{"compound": "Bi2SrBa3S", "space_group": "Immm, orthorhombic", "method": "DFT-PBEsol", "CBM effective mass [mₑ]": 0.08}
{"compound": "WMoSTe3", "space_group": "P21/m", "method": "mTASK", "remark": "doubtful", "CBM effective mass [mₑ]": 0.70}